According to PBE+rVV10L, a 2D sheet of BiInSe3 (remark: doubtful) has an EA of 4.69 eV.

According to DFT-PBEsol, a 2D sheet of TiSSe (remark: doubtful) has an EA of 5.81 eV.

At the DFT-PBEsol level, a 2D sheet of CdZnI4 shows an EA of 3.96 eV.

At the TPSS level, a 2D sheet of PbI2 shows an EA of 3.87 eV.

According to r2SCAN+rVV10, a 2D sheet of SnGeAs4Se8 (remark: doubtful) has an EA of 5.07 eV.

According to DFT-PBE, a 2D sheet of CrOCl has an EA of 4.80 eV.

At the DFT-PBE level, a 2D sheet of SnBiInTe4 (biaxial in-plane strain ε = +1.5%) (remark: doubtful) shows an EA of 4.57 eV.

According to DFT-PBEsol, a 2D sheet of Sc2SeTe2 (+1.2% in-plane uniaxial strain perpendicular to the shortest lattice vector) (remark: doubtful) has an EA of 4.78 eV.